DFT results

Cd4Hg3S6Se [P1], P substituting for S (site 6 of 6), 1 in 12 | PBEsol | substitution energy: 1.7 eV
chalcopyrite AgGaSe2 | evGW0@PBEsol | calculated widest gap near the Fermi level: 1.058 eV | calculated gap between filled and empty levels: 1.058 eV; vs observed: band gap 1.8 eV (chalcopyrite, 298 K)
Au6 In1 Mg1 [P-6m2], neutral gold vacancy (VAu) (site 1 of 2), 24-atom cell, μ_i = μ_i(pure element) | r2SCAN | formation energy: 0.4 eV
Mg1 Pb1 Se2 [R3m] | sX-LDA | calculated smallest direct gap: 1.721 eV
Cl1 Er1 S1 [Pmmn], atomically thin sheet, 1 ML | HSE06+D3(BJ) | calculated band gap: 3.6 eV
K3 Na1 Sn2 Zn2 [Pm], neutral zinc antisite on the sodium site (ZnNa), supercell size: 32 atoms | HSE06 | calculated widest gap near the Fermi level: 0.362 eV | calculated gap between filled and empty levels: 0.000 eV
LiNbO3-type ZnTiO3 [R3c], substitutional indium on the zinc site (InZn), 1 in every 8 substituted | HSE06 | calculated widest gap near the Fermi level: 4.054 eV | calculated gap between filled and empty levels: 0.000 eV | net spin moment of the cell: 1 μB | largest spin moment on one atom: 0.183 μB; vs observed: undoped ZnTiO3 (R-3): band gap 3.06 eV
layered perovskite Sr2RuO4 [I4/mmm], Cl substituting for O (next to 1 Ru), 1 in 20 | r2SCAN+rVV10 | density of states within about 0.4 eV of the Fermi level: 0.463 states/eV per atom
YAuBi2 [P4/nmm], (100) surface, 9.2 Å film | HSE06 (remark: doubtful) | density of states within about 0.2 eV of the Fermi level: 0.403 states/eV per atom
Cu1 La2 Mg4 Pt1 [Amm2], neutral lanthanum vacancy (VLa) (next to 10 Mg and 3 Pt), supercell size: 32 atoms | LAK | density of states within about 0.4 eV of the Fermi level: 0.515 states/eV per atom
I2 S2 Ti1 [P-1], atomically thin sheet, 2 layers thick | HISS | calculated band gap: 2.1 eV
Al1 H4 Li1 [I41/a] | PBEsol | formation energy: -0.2 eV/atom; vs observed: Al1 H4 Li1 (P21/c): formation enthalpy -116.3 kJ/mol (298.15 K)
UNi4Zn [F-43m], Cu substituting for Ni, 1 in 16 | MACE-MPA-0 (machine-learned potential) | substitution energy: 0.4 eV
Hf2 N6 Ti1 Zr3 [C2/m], substitutional vanadium on the hafnium site, 1 in every 6 substituted | HSE06 | spin polarisation near the Fermi level: -7.34 % | largest spin moment on one atom: 2.037 μB
ZrTiMo2Si4 [Pmm2], neutral Ti vacancy, 32-atom cell | r2SCAN | density of states within about 0.4 eV of the Fermi level: 0.614 states/eV per atom
Be3ZnTe4 [P-43m], Ga substituting for Be, 1 in 12 | HSE06 | calculated widest gap near the Fermi level: 1.474 eV | calculated gap between filled and empty levels: 0.297 eV | net spin moment of the cell: 1 μB | largest spin moment on one atom: 0.247 μB
SiGe3S4Se4 [P1] | HSE06+D3 | volume: 27 Å³/atom
Fe1 Si2 [P4/mmm], substitutional lead on the silicon site (PbSi), 1 in every 16 substituted | SevenNet-0 (machine-learned potential) | substitution energy: 3.1 eV
Hf1 Si1 Ti1 [Pnma] | r2SCAN | density of states within about 0.4 eV of the Fermi level: 0.841 states/eV per atom
ordered In0.25Al0.75As [Pmm2] | evGW0@r2SCAN | calculated band gap: 2.0 eV
Co3 Cu2 Ni1 [P-6m2] | HISS | largest spin moment on one atom: 2.135 μB
Al1 Cu2 In1 S1 Se3 [P1] | optB88-vdW | calculated widest gap near the Fermi level: 0.431 eV | calculated gap between filled and empty levels: 0.431 eV
(001) Cl2 H2 Mg1 O1 surface [Pnma], 5.6 Å thick film | r2SCAN | ionization energy: 6.1 eV
FePd4 [I4/m] | PBEsol | density of states within about 0.4 eV of the Fermi level: 1.067 states/eV per atom | spin polarisation near the Fermi level: -32.06 % | shear modulus (Hill average): 70.58 GPa | Young's modulus (Hill average): 189.3 GPa | elastic constant C11: 278.5 GPa | elastic constant C12: 145.2 GPa